Task: estimate the rev-vdW-DF2 result for a 2-atom Co cluster on CH<sub>3</sub>-terminated Si(111), with one CH<sub>3</sub> per top-layer Si atom (lowest form found, unreacted with the surface) (remark: the same calculation in r2SCAN+rVV10 missed its lab check; an atom lies within the surface; may include a change of the surface itself; a much lower form may have been missed; the flat form isn't level).
Answer: energy released per atom when isolated adatoms aggregate into the cluster (positive if exothermic) 0.24 eV and dissociation energy for loss of one atom as an isolated adatom 0.49 eV

Q: What does HSE06+D3(BJ)//r²SCAN+rVV10 give for 6-atom Sb cluster supported on α-cristobalite SiO<sub>2</sub>(101) with a single-silanol density of 4.9 nm⁻² (lowest form found, unreacted with the surface) (remark: the same calculation in r2SCAN+rVV10 missed its lab check)?
A: The energy released per atom when isolated adatoms aggregate into the cluster (positive if exothermic) is 2.13 eV, the cohesive energy per atom of the adsorbed cluster, including its bonding to the surface, vs. free atoms (positive = bound) is 2.43 eV and the energy to split into supported clusters of 4 and 2 atoms is 1.36 eV.

Q: What does RPBE give for a cluster of 2 Pt atoms on the bare TiN(100) surface (lowest form found, unreacted with the surface) (remark: the same calculation in r2SCAN+rVV10 missed its lab check)?
A: The energy released per atom when isolated adatoms aggregate into the cluster (positive if exothermic) is 0.22 eV, the dissociation energy for loss of one atom as an isolated adatom is 0.44 eV, the energy per atom above the bulk-metal reference is 1.17 eV and the cohesive energy per atom of the adsorbed cluster, including its bonding to the surface, vs. free atoms (positive = bound) is 3.65 eV.

Task: estimate the r²SCAN+rVV10 result for Rh_5 cluster on bare TaN(100) with a distorted cubic structure of the substrate (lowest form found, unreacted with the surface) (remark: this method missed its lab check; a larger cell may hold a lower, longer shape; rests on an intact structure that is metastable against reacting with the surface; the slab's magnetism may be an artefact; a soft, vacancy-free slab, unlike the real crystal).
Answer: energy released per atom when isolated adatoms aggregate into the cluster (positive if exothermic) 0.43 eV, dissociation energy for loss of one atom as an isolated adatom 0.76 eV, energy per atom above the bulk-metal reference 0.88 eV, cohesive energy per atom of the adsorbed cluster, including its bonding to the surface, vs. free atoms (positive = bound) 4.91 eV and energy to split into supported clusters of 3 and 2 atoms 1.28 eV

Q: What does PBEsol give for a 6-atom Ir cluster on bare α-Al2O3(0001) (lowest form found, unreacted with the surface) (remark: the same calculation in r2SCAN+rVV10 missed its lab check)?
A: The energy released per atom when isolated adatoms aggregate into the cluster (positive if exothermic) is 3.12 eV, the dissociation energy for loss of one atom as an isolated adatom is 4.15 eV, the energy per atom above the bulk-metal reference is 2.73 eV, the cohesive energy per atom of the adsorbed cluster, including its bonding to the surface, vs. free atoms (positive = bound) is 5.64 eV, the energy to split into supported clusters of 4 and 2 atoms is 4.10 eV and the energy to split into supported clusters of 3 and 3 atoms is 4.80 eV.

Q: What does PBEsol give for rhodium cluster (n = 2) on a bare alpha-phase MoO<sub>3</sub>(010) substrate (lowest form found, unreacted with the surface) (remark: the same calculation in r2SCAN+rVV10 missed its lab check)?
A: The energy released per atom when isolated adatoms aggregate into the cluster (positive if exothermic) is 0.33 eV, the dissociation energy for loss of one atom as an isolated adatom is 0.66 eV, the energy per atom above the bulk-metal reference is 2.12 eV and the cohesive energy per atom of the adsorbed cluster, including its bonding to the surface, vs. free atoms (positive = bound) is 4.56 eV.